DFT results

Within MACE-MPA-0 (machine-learned potential), TaYN₂O [No. 26] is found to have a bulk modulus of 120 GPa.
TaFeNi₂O₆ [No. 146] was studied in PET-OMat-S (machine-learned potential), where its bulk modulus equals 180 GPa.